DFT results

## matlockite-type barium hydride chloride, (100) slab, 8.8 Å thin film
HSE06 results
calculated lowest direct bandgap: 4.859 eV

## TaW2N3 [#155], Ti incorporated on the Ta sublattice, doped at 1 in 4, biaxially strained by +2% in the (0001) plane
r²SCAN results
remark: doubtful: it includes the strain energy of another functional's geometry
substitution energy E_sub: -2.10 eV

## B4NP3 [#25], neutral B self-interstitial, 32-atom cell, μ_i = μ_i(pure element)
SevenNet-0 (machine-learned potential) results
formation energy E_f: -0.07 eV

## Ti3NiSi4 [#26]
PBE results
electronic density of states near the Fermi level (within about 0.4 eV): 0.555 states/eV per atom

## ScNbSiGe [#26], (010) slab, 15.5 Å thin film
PBE results
remark: doubtful: it includes the strain energy of another functional's geometry
surface energy per unit area: 2.02 J m⁻²

## sodium selenide (Na2Se), slab model of the (110) surface, ~10 Å thick, outermost Na replaced by Ag
r²SCAN results
calculated E_gap: 0.88 eV

## Ti2CrN3 [#71], (010) slab, 8.3 Å thin film
HSEsol results
calculated E_gap: 0.00 eV

## karrooite (magnesium dititanate) [#63], (001) slab, 4.9 Å thin film
rigid-ion Morse (force field) results
surface energy per unit area: 1.44 J m⁻²

## HfZrS4 [C2/m], sheet, 2 layers
HSE06 results
ionization energy: 6.90 eV

## AlAg [#123]
optB88-vdW results
electronic density of states near the Fermi level (within about 0.4 eV): 0.355 states/eV per atom
polarization-averaged intraband plasma energy: 8.629 eV
ω_p (basal plane): 8.600 eV
intraband plasma frequency ω_p (E ∥ c): 8.687 eV
⟨ρλ⟩ (orientational average): 7.773 10⁻¹⁶ Ω m²
basal-plane resistivity scaling figure of merit (ρ_0λ): 7.685 10⁻¹⁶ Ω m²

## Al2Cu [#164], (10-10) slab, 7.4 Å thin film
PBEsol results
nearest-neighbor distance averaged over all atoms: 2.467 Å
film thickness (nucleus to nucleus): 6.107 Å
minimum interatomic distance: 2.458 Å

## ordered Ga0.5Al0.5P [#31], (100) slab, 7.7 Å thin film
PBEsol results
surface energy per unit area: 0.83 J m⁻²

## ZrTa4C5 [I4/m], neutral O interstitial, 30-atom cell, from the pure elements
PBEsol results
formation energy E_f: 1.60 eV

## TaNbAl6 [Cmmm], under -0.75% of biaxial strain in the (010) plane ({001} on the underlying tetragonal axes)
PBEsol results
electronic density of states near the Fermi level (within about 0.4 eV): 0.165 states/eV per atom

## In2AlSe3, freestanding sheet
PBE results
calculated E_gap: 2.00 eV

## Ga2S2Te [#109], neutral vacancy on the S sublattice, 30-atom cell, μ_i = μ_i(pure element)
BLYP results
remark: doubtful: it includes the strain energy of another functional's geometry
formation energy E_f: 1.77 eV

## α-cristobalite SiO2 [P41212], B substituting for Si, 25% B
rSCAN results
calculated widest band gap in the vicinity of the Fermi level: 6.112 eV
calculated gap between the highest occupied and lowest unoccupied levels: 0.052 eV
experiment: undoped SiO2 (amorphous, fused silica): band gap = 8.9 eV

## MoSSe [Cm], sheet, 5 layers
r2SCAN+rVV10 results
cleavage energy E_cl: 0.37 J m⁻²

## NiCu [#221], (110) slab, 7.9 Å thin film
PBEsol results
electron work function: 5.03 eV

## rutile vanadium dioxide [#136], (100) slab, 6.8 Å thin film
RPBE results
electronic density of states near the Fermi level (within about 0.2 eV): 0.379 states/eV per atom
spin polarization around the Fermi energy: 98.76 %
maximum local spin moment: 1.476 μ_B

## FeCoB2 [Pmn21], (100) surface, 9.0 Å film
PBEsol results
electron work function: 5.15 eV

## HfGeO4 [I-4m2], (100) surface, 7.7 Å film
PBEsol results
ionization energy: 6.69 eV

## Ga4N2PAs [P3m1], Cd substituting for Ga (next to 4 N), 25% Cd
optB86b-vdW results
electronic density of states near the Fermi level (within about 0.4 eV): 0.240 states/eV per atom

## Ta3Ge4Si2 [#21]
SevenNet-l3i5 (machine-learned potential) results
bulk modulus B_0: 156 GPa

## rocksalt sodium bromide [#225], (110) slab, 6.4 Å thin film
PBE+D4 results
surface energy per unit area: 0.35 J m⁻²
experiment: NaBr (Fm-3m): surface energy = 0.178 J/m² ((001) face, extrapolated to 0 K, cleavage or contact angle)

## titanium mononitride (TiN) [#194]
PBEsol results
unit cell dimension a: 2.911 Å
lattice parameter c: 5.068 Å

## SiAsPO7 [#4]
PBE results
remark: doubtful: it includes the strain energy of another functional's geometry
E_form: -1.73 eV/atom

## AlFe3Co2Ni2 [#107]
PBE results
electronic density of states near the Fermi level (within about 0.4 eV): 0.939 states/eV per atom
spin polarization around the Fermi energy: -60.96 %
maximum local spin moment: 2.773 μ_B

## WSiC2 [#156], Ta incorporated on the W sublattice (site 1 of 2), sublattice concentration 1/8
PBEsol results
substitution energy E_sub: -0.87 eV

## Li3AuS2 [#72], (010) slab, 16.9 Å thin film
PET-OMAD-S (machine-learned potential) results
surface energy per unit area: 0.59 J m⁻²

## ordered Sc0.5In0.5N [#156], neutral vacancy on the In sublattice (site 2 of 3), 36 atoms per supercell
r²SCAN results
average nearest-neighbor outward relaxation at the defect site: 0.127 Å
largest displacement of a host atom: 0.131 Å

## ordered BiSbS1.5Se1.5 [#8]
PET-OMAD-S+D3(BJ) (machine-learned potential) results
bulk modulus B_0: 43 GPa